Computed values

atomic H adsorbed on Ru(10-15) precovered with 8.9 NH per nm², 1.35 nm² cell
functional: RPBE//rev-vdW-DF2
remark: the same calculation in rev-vdW-DF2 missed its lab check on clean surfaces
ΔE_f (vs. H2(g)): -0.22 eV
adsorption energy relative to that on the clean surface (positive = destabilized): 0.30 eV